DFT results

## Mg-doped 3C-SiC (F-43m, 7.6×10²⁰ cm⁻³, 1.56% of Si sites substituted), neutral dopants in a periodic supercell, undoped r2SCAN lattice parameters, without SOC
LAK on r2SCAN geometries results
remark: not checked against measurements
ΔE<sub>C</sub> on doping (host-core aligned): 0.049 eV
unfolded spectral weight of the conduction band minimum: 99 %
projection of the CBM state onto Mg: 0.4 %
exchange splitting of the conduction band minimum (minority minus majority spin): -0.002 eV